First-principles data

compound & symmetry & method & remark & Debye temperature derived from elastic moduli [K] \\
\hline
MgGeN2 & I-42d & GGA-PBEsol & - & 617.0 \\
Sn2GeSi5 & Pm & r2SCAN meta-GGA & - & 401.9 \\
LiAl3As2Se2 & #115 & GGA-PBEsol & - & 308.3 \\
ScIr2RhB2 & #65 & GGA-PBEsol & - & 444.1 \\
La6MnZnN2 & #139 & HSE03 & doubtful & 234.3 \\
BaInSb & P3m1 & GGA-PBEsol & - & 163.7 \\
NbAu2 & #139 & WC & - & 254.3 \\
CaMgLuWO6 & Cm & GGA-PBEsol & - & 460.9 \\
Na3AuTe2 & #167 & GGA-PBEsol & - & 145.9 \\
ordered GaAs0.2Sb0.8 & #8 & PET-MAD-S 1.6+D3(BJ) (machine-learned potential) & - & 266.2 \\
Rb2PBr5 & #107 & BLYP+D3(BJ) & - & 160.8 \\
VNi5 & #65 & GGA-PBEsol & - & 521.9 \\
BaSrCdF6 & #44 & GGA-PBEsol & - & 223.7 \\
Ni4AgIn & #65 & GGA-PBEsol & - & 343.0 \\
Al2Ga3BP6 & #25 & GFN1-xTB (tight binding) & - & 444.1 \\
AlTaW4 & #65 & HSE06 hybrid DFT & - & 346.3 \\